DFT results

a-InGaZnO$_4$ (cooling rate 3 K/ps), In atom (bonded to 6 O; 3.88 Å from the defect) at an O vacancy (charge 0; the missing O was bonded to 2 In and 1 Ga; nearest metals Ga at 1.6 Å, In at 1.8 Å, In at 2.4 Å, Ga at 3.3 Å and Zn at 3.4 Å)
functional: r²SCAN
remark: not checked against measurements; a learned potential made the glass; with the core hole its sign may differ
ΔE$_B$(In 1s, initial state) with respect to the pristine-film In average: -0.06 eV
In 1s BE shift (initial state only, same atom, defective minus pristine): -0.07 eV

amorphous In$_2$O$_3$ (a-In$_2$O$_3$), In atom (with a share of the trapped electrons; neighbours O at 2.05, 2.20, 2.30 and 2.50 Å; nearest metal In at 2.90 Å; 3.86 Å from the defect) at interstitial H (charge -1; as a hydroxyl; nearest metals In at 2.7 Å, In at 2.9 Å, In at 2.9 Å, In at 3.0 Å and In at 3.2 Å)
functional: r²SCAN
remark: not checked against measurements; a learned potential made the glass; the structure isn't a minimum in HSE06; it may ionize in a larger cell; metals trap two of the electrons, and in HSE06 such forms are almost never as stable as charge +1; includes a lasting rearrangement of the glass; without the cell's charged background, about 0.2 eV higher per unit of positive charge; with the core hole its sign may differ
ΔE$_B$(In 1s, initial state) with respect to the pristine-film In average: 0.29 eV
In 1s BE shift (initial state only, same atom, defective minus pristine): 0.08 eV